Computed values

We ran PET-MAD-S 1.6 (machine-learned potential) on Zr incorporated on the Na sublattice (Zr_Na) in NaGa₄ (I4/mmm) (1 out of 5) and found that its substitution energy is 0.32 eV.
We ran DFT (PBE) on Si incorporated on the Ga sublattice (Si_Ga) in GaAl₃O₆ (R3) (1 out of 4) (remark: doubtful: it includes the strain energy of another functional's geometry) and found that its substitution energy is 1.45 eV.